Calculated properties

With r2SCAN meta-GGA, we obtain for a Zn atom (bonded to 4 O at 1.92 to 2.06 Å) in non-crystalline In–Ga–Zn oxide with [In]:[Ga]:[Zn] = 1:1:2 (defect-free, quenched sample 8) (remark: such values missed their lab check; a learned potential made the glass) a C_Q(⁶⁷Zn) of 14.7 MHz and an asymmetry ηQ of the quadrupole coupling tensor of 0.26.
With r2SCAN with HSE06 band edges, we obtain for a substitutional Ir impurity at the B site in c-boron nitride (remark: spin-orbit coupling matters here, and is left out; less sure for a partly filled d or f shell; the host's gap may be too narrow) an ε(+1/0) − Ev of 2.98 eV, an Ec − ε(+1/0) of 2.81 eV, an ε(0/-1) − Ev of 3.88 eV and an Ec − ε(0/-1) of 1.91 eV.
Calculations on gaseous BMe2(NEtMe) (name: (ethylmethylamino)dimethylborane) with binary-encounter-Bethe (BEB) theory on Hartree-Fock orbitals with an ωB97M-V threshold (remark: this method missed its lab check) yield a maximum total electron-impact ionization cross section of 17.9 Å².
Calculations on a Ga atom (with a share of the trapped electrons; neighbours O at 1.87, 1.87 and 1.89 Å; nearest metal Ga at 2.64 Å; 1.59 Å from the defect) at an O vacancy (charge 0; the missing O was bonded to 1 In and 2 Ga; nearest metals Ga at 1.6 Å, Ga at 1.6 Å, In at 2.3 Å, Ga at 3.5 Å and Ga at 3.8 Å) in amorphous In-Ga-Zn oxide (In:Ga:Zn = 2:3:1) with LAK on r2SCAN geometries (remark: such values missed their lab check; a learned potential made the glass) yield a ⁷¹Ga C_Q of -6.8 MHz and an asymmetry ηQ of the quadrupole coupling tensor of 0.56.
With r2SCAN meta-GGA, we obtain for a single He atom inserted into amorphous Ta₄N₅ (in one cell, at the most stable site, with nearby atoms N 2.44, N 2.44, N 2.47, N 2.49, N 2.51, N 2.51, Ta 2.59, Ta 2.71, Ta 2.76, Ta 3.08, Ta 3.18 Å away) (remark: a learned potential made the glass) a Bader effective charge of He of -0.05 e, an approximate partial atomic volume of helium of 2.0 Å3 and a largest shift in a host atom's position (one nitrogen atom) of 0.06 angstrom.
With r2SCAN+rVV10, we obtain for the band of the umbrella of CH3 bonded to Ru and Si (2 modes per cell) at the reacting site before the step SiMe3* → SiMe2* + Me* (earlier: SiMe3(NMe2) dissociates at its bond to NMe2) on bare (0001)-oriented Ru (1.0 nm² cell) (remark: such values missed their lab check in r2SCAN+rVV10) a position of the band's lowest-lying mode in the harmonic approximation of 1287 cm-1 and a ν̃_harm of the band's highest-wavenumber component of 1302 cm-1.
Calculations on an adlayer of dmap on Al-terminated Ni2Al3(10-11) (1.21 nm² cell, dmap: 1-dimethylamino-2-propoxide) with rev-vdW-DF2 (remark: lies above a mixture of thinner and denser layers in rev-vdW-DF2) yield a work function at a coverage of 3.3 per nm² of 2.33 eV and an adsorbate Bader charge, averaged over the adlayer, at 3.3 adsorbates/nm² of -0.99 e.
Calculations on the reaction Ru(acac)2(CO)2* → Ru(CH3C(O)CC(CH3)O)(acac)(CO)2* + H* on Al-terminated RuAl(100) precovered with 4.3 C2H5 per nm² (1.61 nm² cell, acac: acetylacetonate) with RPBE//rev-vdW-DF2 (remark: it binds differently on the clean surface) yield a change in apparent activation energy relative to the clean surface, both measured from the gas phase of 3.93 eV.